{"formula": "ZrIrCoAl", "sg": "F-43m", "case": "+2.4% biaxial strain in the (001) plane", "xc": "PBEsol+SOC", "net magnetic moment [μB per atom]": 0.25}